Simulation summary

r2SCAN+U and PBEsol+U run on La5Mo4O16 in P1 (remark: signs depend on the cell's orientation) finished: piezoelectric polarisation per unit strain, e31 = -0.12 C/m2, piezoelectric polarisation per unit strain, e32 = -0.08 C/m2, piezoelectric polarisation per unit strain, e33 = 0.19 C/m2, piezoelectric polarisation per unit strain, e34 = -0.12 C/m2, piezoelectric polarisation per unit strain, e35 = 0.01 C/m2, piezoelectric polarisation per unit strain, e36 = -0.02 C/m2
r2SCAN+rVV10 run on MoSeS in P-6m2, at 600 K finished: median free path ℓ of the phonons that carry heat = 67 nm, median group velocity of heat-carrying phonons = 3.3 km s⁻¹, median phonon lifetime (heat-carrying modes) = 15 ps